| crystal | space group | case | functional | remark | near-Fermi-level density of states (DOS, window half-width ≈ 0.2 eV) [states/eV per atom] |
|---|---|---|---|---|---|
| orthorhombic Ti3Sn | - | (0 0 1) slab, t_film = 7.0 Å | r²SCAN+rVV10 | - | 1.611 |
| Pt2GeSi | Pmn21 | (1 0 0) slab, t_film = 9.1 Å | RPBE | doubtful | 0.405 |
| rock-salt titanium(III) nitride | - | (0 0 1) slab, t_film = 10.4 Å | PBE | - | 0.427 |
| ZrSSe | R3m | - | LDA | doubtful | 0.214 |